Crystal	Space group	System	Theory	Remark	Result	observed
Ba2Sr2Cu	P4/mmm, No. 123	-	r2SCAN	-	resistivity times mean free path, ρλ (along c) 28.18 10⁻¹⁶ Ω m²	-
LaCu	Pnma	-	LDA	-	volume 22 Å³/atom	-
La6InAgZn4	I4/mmm, No. 139	uniaxial [001] strain of +2.4%	HSE12	-	calculated band gap 0.0 eV	-
BiSeI	P2_1/m, No. 11	-	r2SCAN+D3(BJ)	-	lattice constant a 6.814 Å; lattice constant b 4.224 Å; lattice constant c 7.525 Å; density 6.367 g/cm³; mean distance to the nearest neighbour 2.951 Å; mean distance from I to its 3 nearest neighbours 3.269 Å	BiSeI (Pnma): density 7.16 g/cm³ (298 K, X-ray)
Zr4B2SbS	P-6m2	-	r2SCAN	doubtful	phonon-limited resistivity at 300 K 34 μΩ cm	-
ordered Cd2Sn0.5Si0.5O4	I-4, No. 82	in the Zn4SnSiO8 lattice	r2SCAN+D3(BJ)-ATM	-	lowest optical phonon at the zone centre (negative if imaginary) 15.51 cm⁻¹	-
ordered Ga0.5In0.5S	R3m, No. 160	-	r2SCAN	-	lowest optical phonon at the zone centre (negative if imaginary) 57.87 cm⁻¹	-
ordered BeS0.5Se0.5	P-4m2, No. 115	biaxial ε∥ = -1%, (100) plane	PBEsol0	-	calculated smallest direct gap 4.098 eV	-
Sc3In3GaN7	R3m	-	r2SCAN	-	formation energy -0.9 eV/atom	-
Hf2OSe	R3m, No. 160	-	MACE-MPA-0 (machine-learned potential)	-	elastic constant C44 53.59 GPa; Poisson's ratio (Hill average) 0.359; longitudinal speed of sound in a polycrystal 4.352 km/s; transverse speed of sound in a polycrystal 2.040 km/s; elastic Debye temperature 274.9 K	-
A15 V3Ir	Pm-3n	+2.4% biaxial strain in the (111) plane	PET-OMAD-S (machine-learned potential)	without LO-TO splitting	highest zone-center phonon frequency 302 cm-1	-
HgGeSb2	R-3m, No. 166	-	PBEsol	-	density of states within about 0.2 eV of the Fermi level 0.498 states/eV per atom; mean Fermi velocity 10.13 10⁵ m/s; shear modulus (Hill average) 23.57 GPa; Young's modulus (Hill average) 63.14 GPa; elastic constant C11 96.79 GPa; elastic constant C12 43.69 GPa	-